Simulation summary

Within DD-PBE0 on HSE06 geometries, substitutional Ca on the Al site adjacent to substitutional Ge on the Al site in alpha-Al2O3 (charge +1, spin 1/2, about C1 symmetry, nucleus: O with 4 Al at 1.84 to 1.98 Å, 2.8 Å from the atom with the most spin) is found to have a ¹⁷O hyperfine coupling (Axx + Ayy + Azz)/3 of -3.69 MHz, an anisotropic ¹⁷O hyperfine coupling constant b (A∥ = a + 2b) of -3.80 MHz, a ¹⁷O quadrupole coupling constant of 2.24 MHz and a net unpaired spin inside the atomic Voronoi polyhedron of 0.020 electrons.